F-covered GaAs(110) at a coverage of 5.9 F atoms/nm², starting from the clean surface, reaction F(g) → F(surface), 1.35 nm² supercell; HSE06//r2SCAN+rVV10 (remark: r2SCAN+rVV10 missed its lab check on metals; a rebuilt layer, which a real surface needn't reach); mean reaction energy between zero coverage and this coverage -4.23 eV
Br-covered Rh(111) at a coverage of 16.1 Br atoms/nm², starting from the clean surface, reaction Br(g) → Br(surface), 0.75 nm² supercell; rev-vdW-DF2//r2SCAN+rVV10 (remark: r2SCAN+rVV10 missed its lab check; a rebuilt layer, which a real surface needn't reach; r2SCAN+rVV10's magnetism here may be an artefact); mean reaction energy between zero coverage and this coverage -2.31 eV
β-Si3N4(10-10) surface bearing 4.5 NH2 and 4.5 NH per nm², with 4.5 HF per nm² adsorbed, reaction HF(g) → HF(surface, split or whole), 1.32 nm² supercell; HSE06//r2SCAN+rVV10 (remark: not checked against measurements); mean reaction energy between zero coverage and this coverage -1.34 eV; mean energy of reaction for raising the coverage from 3.0 per nm² to this value -1.28 eV
Cl-covered Ta(110) at a coverage of 9.8 Cl atoms/nm², starting from the clean surface, reaction HCl(g) → Cl(surface) + 1/2 H2(g), 0.92 nm² supercell; r2SCAN+rVV10 (remark: this method missed its lab check); mean reaction energy between zero coverage and this coverage -2.44 eV
Ir(111) + 0.25 ML O (fcc hollow, 2×2) + 23.6 F/nm², reaction 1/2 F2(g) → F(surface), 1.02 nm² supercell; r2SCAN+rVV10 (remark: this method missed its lab check; a rebuilt layer, which a real surface needn't reach); mean reaction energy between zero coverage and this coverage -2.11 eV; mean energy of reaction for raising the coverage from 15.7 per nm² to this value -1.92 eV
initially bare Si0.5Ge0.5(100)-p(2×2) with buckled dimers after adsorption of 19.6 O per nm², reaction O(g) → O(surface), 1.23 nm² supercell; rev-vdW-DF2//r2SCAN+rVV10 (remark: r2SCAN+rVV10 missed its lab check on metals; a rebuilt layer, which a real surface needn't reach; one random arrangement of the alloy); mean reaction energy between zero coverage and this coverage -6.98 eV
originally bare cubic-phase TaN(100) in which 2.6 N per nm² were replaced by 3 Cl apiece, reaction N(surface) + 3/2 Cl2(g) → 3 Cl(surface) + 1/2 N2(g), 0.77 nm² supercell; r2SCAN+rVV10 (remark: not checked against measurements; r2SCAN+rVV10's magnetism here may be an artefact; the starting surface has a lower form); mean reaction energy between zero coverage and this coverage -6.59 eV
rearranged bare monoclinic ZrO2(001) after adsorption of 5.6 HBr/nm², reaction HBr(g) → HBr(surface, split or whole), 1.07 nm² supercell; rev-vdW-DF2//r2SCAN+rVV10 (remark: not checked against measurements; a rebuilt layer, which a real surface needn't reach); mean reaction energy between zero coverage and this coverage -1.44 eV; mean energy of reaction for raising the coverage from 2.8 per nm² to this value -0.99 eV
initially bare ZrN(100), after replacing 4.8 N per nm² by 3 F each, reaction N(surface) + 3 HF(g) → 3 F(surface) + NH3(g), 0.84 nm² supercell; RPBE//r2SCAN+rVV10 (remark: not checked against measurements; a rebuilt layer, which a real surface needn't reach; its electronic state is in doubt); mean reaction energy between zero coverage and this coverage -3.44 eV; mean energy of reaction for raising the coverage from 2.4 per nm² to this value -3.14 eV
initially bare Nb(110), after adsorbing 9.8 F per nm², reaction HF(g) → F(surface) + 1/2 H2(g), 0.92 nm² cell; rev-vdW-DF2//r2SCAN+rVV10 (remark: r2SCAN+rVV10 missed its lab check); mean reaction energy between zero coverage and this coverage -2.05 eV
Br-substituted GaN(0001) (1.0 NH2 replaced per nm², top Ga initially 75% NH2-capped and 25% NH3-capped), reaction NH2(surface) + HBr(g) → Br(surface) + NH3(g), 1.05 nm² supercell; rev-vdW-DF2//r2SCAN+rVV10 (remark: not checked against measurements; the polar slab has an unscreened field); mean reaction energy between zero coverage and this coverage -1.23 eV
rearranged form of hydroxylated tetragonal SrTiO3(001), SrO-ended, with OH that bridge two Sr and lattice OH, after replacing 1.7 OH per nm² by Cl, reaction OH(surface) + HCl(g) → Cl(surface) + H2O(g), 1.21 nm² cell; RPBE//r2SCAN+rVV10 (remark: not checked against measurements); mean reaction energy between zero coverage and this coverage -1.01 eV; mean energy of reaction for raising the coverage from 0.8 per nm² to this value -0.98 eV